Computed values

Task: estimate the r2SCAN+rVV10 result for Be2Tl3NaCl8 in P-3m1.
Answer: calculated band gap 4.70 eV

Task: estimate the HSE06 result for NdTbO2CN2 in P3m1 (remark: 4f levels left out).
Answer: calculated band gap 5.06 eV

Q: What does r²SCAN give for Ga2Pd3Y3 in Cmcm?
A: The calculated band gap is 0.00 eV.

Q: What does HSE06 give for K2CuCrSe4 in Fddd?
A: The calculated band gap is 0.31 eV.

Task: estimate the HSE06 result for Ta4PdCo2Se12 in C2/m.
Answer: calculated band gap 0.00 eV

Task: estimate the HSE06 result for C10H22N4S2 in P21/c.
Answer: calculated band gap 5.92 eV

Task: estimate the r2SCAN+U result for LaMnF5 in C2/c.
Answer: calculated band gap 4.29 eV

Q: What does HSE06 give for FeCuK2Cl6 in Fm-3m?
A: The calculated band gap is 1.61 eV.

Q: What does HSE06 give for (NH4)2PdCl6 in P21/c?
A: The calculated band gap is 2.20 eV.

Q: What does HSE06 give for AlLiFr2P2 in Ibam?
A: The calculated band gap is 2.01 eV.

Q: What does HSE06 give for CH3N2ORb in Pbca?
A: The calculated band gap is 5.95 eV.

Q: What does HSE06 give for V3OI7 in P3m1?
A: The calculated band gap is 1.26 eV.

Task: estimate the r²SCAN result for MnTcSrP2 in I-4m2.
Answer: calculated band gap 0.00 eV

Q: What does HSE06 give for C18H20Br2N4O6 in P-1?
A: The calculated band gap is 4.18 eV.

Q: What does HSE06 give for PuPaBa2O6 in P2_1/c?
A: The calculated band gap is 2.75 eV.

Task: estimate the HSE06 result for Na2PbVBr6 in R3.
Answer: calculated band gap 3.39 eV

Q: What does r²SCAN give for ZnAu3La2Si4 in P-4m2?
A: The calculated band gap is 0.00 eV.

Q: What does HSE06 give for Ba2OSe in P4/nmm?
A: The calculated band gap is 3.03 eV.

Task: estimate the HSE06 result for Sn2PtPdMg2Li2 in P-4m2.
Answer: calculated band gap 0.00 eV

Task: estimate the r2SCAN+rVV10 result for GaNa2K3Br6 in C2/m.
Answer: calculated band gap 3.71 eV

Task: estimate the HSE06 result for ScHBr2 in R3m.
Answer: calculated band gap 3.53 eV

Task: estimate the HSE06 result for Cu2CaSi8O20 in P-42_1c.
Answer: calculated band gap 3.32 eV

Q: What does r²SCAN give for BaTl4 in C2/m?
A: The calculated band gap is 0.00 eV.

Q: What does HSE06 give for PdMgKCl6 in C2?
A: The calculated band gap is 1.84 eV.

Q: What does HSE06 give for Mo2CrKO8 in P-3m1?
A: The calculated band gap is 4.19 eV.

Q: What does HSE06 give for Hg2CeKBr8 in P-1?
A: The calculated band gap is 3.12 eV.

Task: estimate the r²SCAN result for Y5Al2Sb in I4/mcm.
Answer: calculated band gap 0.00 eV

Task: estimate the HSE06 result for Co2GeF8 in P-1.
Answer: calculated band gap 4.98 eV

Q: What does HSE06 give for CoMgGeO4 in Imma?
A: The calculated band gap is 3.19 eV.

Q: What does r2SCAN+U give for cobaltous chromate (CoCrO4) in I4_1md?
A: The calculated band gap is 0.00 eV.

Task: estimate the r2SCAN+rVV10 result for TaTl2RbCl8 in P2/m.
Answer: calculated band gap 1.71 eV

Q: What does HSE06 give for AgRbTe in Pmma?
A: The calculated band gap is 1.93 eV.